Calculated properties

Calculations on a neutral Ir monovacancy (VIr) in LaIr2O6 (#162) (27-atom supercell) with GGA-PBEsol yield a density of electronic states g(E) within roughly 0.4 eV on either side of the Fermi level of 0.729 states/eV per atom, a net spin magnetisation per cell of 0.000 Bohr magnetons and a largest single-site spin moment (m_max) of 0.000 Bohr magnetons.
With HSE, we obtain for YFe2GeP (#107) a density of electronic states g(E) within roughly 0.4 eV on either side of the Fermi level of 0.328 states/eV per atom.